intermetallic BaPb3 (Pm-3m), NSP calculation; r2SCAN+rVV10; ΔHf -0.47 eV per atom; vs lab value: BaPb3 (R-3m): formation enthalpy = -176 kJ/mol
silver copper vanadium oxide (Ag5CuV2O8) (P1); r2SCAN; V/N 13.9 Å^3/atom